Simulation summary

scheelite ZrGeO$_{4}$, (100) biaxial strain, ε = -0.8%; rigid-ion Morse (force field); energy relative to the unstrained structure: 1.950 meV atom⁻¹; mean in-plane stress σ$_{∥}$ (positive = tensile): -3.771 GPa
Bi$_{2}$LaO$_{4}$Br (P4/mmm), +0.8% axial strain in the [100] direction; r2SCAN; energy relative to the unstrained structure: 0.434 meV atom⁻¹; uniaxial stress (+ tensile, − compressive): 0.937 GPa